Formula, Theory, Hf-H bond length within the adsorbate [Å], Hf-N bond length within the adsorbate [Å], N-H bond length within the adsorbate [Å]
HfH(NH2)Cl2 adsorbate on the Hf/N-terminated HfN(100) facet, rev-vdW-DF2, 1.97, 2.18, 1.02